Calculated properties

## gas-phase reaction BCl2I + HI → BClI2 + HCl
ωB97X-D3(BJ) results
length of the reacting B–Cl bond in the first reactant: 1.73 Å
Mayer's bond order for the reacting boron-chlorine bond in the first-listed reactant: 1.35
Hirshfeld stockholder charge of the first reactant's boron atom: 0.11 e
R_H–I (reacting bond in reactant 2): 1.61 Å
Mayer bond order of the reacting H-I bond in the second reactant: 0.99